Computed values

Crystal, System, Method, Mean H–Ga distance over 2 neighbors of the defect H atom in a 72-site cell with one k-point [Å], Mean F–Ga distance over 2 neighbors of the defect F atom in a 72-site cell with one k-point [Å]
α-GaN, "complex of a substitutional fluorine impurity at the nitrogen site and the hydrogen interstitial, q = +1, point group C1", HSE06 at r2SCAN's lattice, 1.679, 1.940